Computed values

Q: What does DFT-r2SCAN give for the (30-1) surface of monoclinic Sc3BiS6 (space group P2_1/m)?
A: The surface energy is 0.47 J/m2.

Q: What does r2SCAN+U give for tetragonal ordered Ba0.5Sr0.5Ni2V2O8 (space group I-4c2)?
A: The volume is 12.1 Å³/atom.